Crystal & Case & Theory & Remark & Molecular adsorption energy (negative if bound) [eV] \\
\hline
OH-terminated amorphous HfO₂ (6.7 OH nm⁻²) & MoCl5 adsorbed on a full inhibitor layer of butanethiol (bound by BuSH + OH* → C4H9S* + H2O; 3.3 per nm²), less one molecule per cell,, 1.19 nm² of surface per supercell & HSE06-D3(BJ)//r2SCAN+rVV10 & not checked against measurements; includes a rearrangement of the surface; one patch of a glass that a learned potential made & -1.84 \\
OH-terminated amorphous SiO₂ (4.1 OH nm⁻²) & Mo(CO)6 adsorbed on a full inhibitor layer of (dimethylamino)dimethyl(octyl)silane (bound by SiMe2(nOct)(NMe2) + H* → SiC10H23* + C2H7N; 2.8 per nm²), 1.45 nm² of surface per supercell & rev-vdW-DF2//r2SCAN+rVV10 & not checked against measurements; one patch of a glass that a learned potential made; the slab has a lower form & -0.66 \\
TiN(111), with a full layer of NH in the places of the next N & MoF6 adsorbed, 0.93 nm² cell & rev-vdW-DF2//r2SCAN+rVV10 & not checked against measurements; crowded by its periodic images; the adsorbed molecule is an ion & -1.62 \\
bare tungsten(110) & H2O adsorbed on a full inhibitor layer of 1-hexyne (bound by BuCCH → C6H9* + ½ H2; 5.4 per nm²), 1.48 nm² of surface per supercell & rev-vdW-DF2//r2SCAN+rVV10 & r2SCAN+rVV10 missed its lab check on layers' densities and losses & -0.33 \\